tetragonal LaAgAuGa$_2$ in P4/nmm, No. 129; HSEsol (remark: without LO-TO splitting); ω$_{max}$(Γ) 214 cm-1
CsCrSb2S7 in C2; OFR2; magnetic moment per atom 0.27 μ_B/atom